## RuW4Ta5 (P4/mmm, No. 123)
rev-vdW-DF2 results
computed VBM–CBM gap: 0.00 eV

## RuYPO (P4/nmm, No. 129), neutral ruthenium on the yttrium site, 32-site supercell, all Δμ = 0 relative to the elemental phases
r²SCAN results
ΔEf: 9.38 eV